Calculated properties

Calculations on Th$_5$N$_6$H$_2$ (R-3m) with DFT (r2SCAN) yield a volume per atom of 16.1 Å³ per atom. Calculations on LiMoF$_7$ (100) (P2$_1$3) with r2SCAN+U+rVV10 yield an IE (semilocal DFT) of 10.18 eV and a semi-local DFT electron affinity (EA) of 6.41 eV. Calculations on Ca$_{10}$O(AsO$_4$)$_6$ (P-6) with hybrid DFT (HSE06) yield a computed electronic band gap of 3.86 eV. With r2SCAN+rVV10, we obtain for Tl$_2$Ti$_4$O$_9$ (P-1) a K$_0$ of 72 GPa. Calculations on Zn2Ga2O5 (P63/mmc) with DFT (r2SCAN) yield a ΔE$_f$ of -1.84 eV atom⁻¹. With hybrid DFT (HSE06), we obtain for GaTiF$_6$ (P-1) a computed E$_g$ (direct) of 3.41 eV, a computed E$_{gap}$ with SO coupling of 3.38 eV, a density of 3.54 g/cm^3 and an energy relative to the most stable decomposition products of 2 meV atom⁻¹. Calculations on Ca$_6$HgSn$_2$Te$_9$ (P-31m) with hybrid DFT (HSE06) yield a computed electronic band gap of 0.74 eV. With DFT (r2SCAN), we obtain for CaY$_4$Bi$_4$Te (I4/mmm) a volume per atom of 31.7 Å³ per atom. With DFT (r2SCAN), we obtain for D019 MoIr$_3$ a net magnetization of 0.00 Bohr magnetons per atom. Calculations on BaIn$_2$O$_4$ (Pnma) with DFT (r2SCAN) yield a shear modulus G of 63 GPa and a Young's modulus of 165 GPa. Calculations on Cu$_7$V$_{12}$O$_{33}$ (P-1) (element: Cu, temperature: 600, vacancies: 0) with PET-OMat corrected by r2SCAN+U, by classical dynamics (remark: an upper limit) yield a log₁₀ D*_Cu (600 K, perfect crystal, value or upper limit) of -5.29 log₁₀ of cm²/s and a log₁₀ σ_Cu (ionic, 600 K, perfect crystal, MD with DFT-corrected potential, value or upper limit) of 0.22 S/cm. Calculations on a Ne$_\text{i}$ center in Ga$_{10}$Si$_2$O$_{19}$ (Cmc2$_1$) with the study of a defect (r2SCAN, against HSE06's band edges) yield a ΔH$_f$ of the defect at E$_F$ = E$_{VBM}$ + E$_g$/2 in its most favorable growth limit of -0.02 eV and an interstitial E$_f$ at E$_F$ = E$_g$/2 (elemental chemical potential) of -0.02 eV. Calculations on CaMg$_7$Ni$_2$O$_{10}$ (C2/m) with DFT (r2SCAN) yield a shear modulus G of 120 GPa and a Young's modulus of 289 GPa. Calculations on pseudobrookite Fe$_2$TiO$_5$ with r2SCAN+U yield a shear modulus G of 73 GPa and a Young's modulus of 193 GPa. Calculations on V2MoC3 (C2/m) with DFT (r2SCAN) yield a computed electronic band gap of 0.00 eV. With r2SCAN+U, we obtain for Cu$_2$ZrO$_4$ (I4$_1$/a) a volume per atom of 10.2 Å³ per atom.